Computed values

r2SCAN+rVV10 run on Cu(110) + 16.7 O/nm² (adsorbed on the bare surface), 0.72 nm² supercell (remark: a rebuilt layer, which a real surface needn't reach; r2SCAN+rVV10's magnetism here may be an artefact) finished: average Bader effective charge of introduced O bonded to 4 Cu, at least one at a height exceeding 0.6 Å above that O = -1.10 e, mean O–Cu bond distance for added O coordinated to 4 Cu and lying more than 0.6 Å below at least one of them = 1.918 angstrom
r2SCAN+rVV10 run on clean RuAl(110) surface after uptake of 1.0 N atoms/nm², 1.00 nm² supercell (remark: r2SCAN+rVV10's magnetism here may be an artefact) finished: mean Bader charge (added N bonded to 1 Al and 2 Ru) = -1.15 e, mean N-Ru bond length (added N bonded to 1 Al and 2 Ru) = 1.843 Å, mean N-Al bond length (added N bonded to 1 Al and 2 Ru) = 2.028 Å